DFT results

[DFT-r2SCAN] InGaZnO4 (amorphous, quench rate = 3 K/ps), Zn atom (bonded to 5 O; 2.61 Å from the defect) at interstitial H (charge -1; as a hydroxyl; nearest metals Zn at 2.5 Å, Zn at 2.6 Å, Ga at 2.7 Å, Zn at 2.8 Å and Ga at 3.2 Å) (remark: such values missed their lab check; a learned potential made the glass; metals trap two of the electrons, and in HSE06 such forms are almost never as stable as charge +1; includes a lasting rearrangement of the glass; the sign means little, as η is near 1): ⁶⁷Zn quadrupole coupling constant (C_Q) = 19.8 MHz, EFG tensor asymmetry = 0.93